First-principles data

Compound	System	Method	Remark	Average ICOHP between an added S atom in an fcc hollow and its 3 bonded Ni neighbors [eV]	avg. S-Ni ICOBI bond order (fcc hollow, added S bonded to 3 Ni)
initially clean Ni(111) after adsorption of 6.4 S atoms per nm²	0.62 nm^2 surface supercell	r2SCAN+rVV10	from a provisional projection; its electronic state is in doubt	-2.82	0.47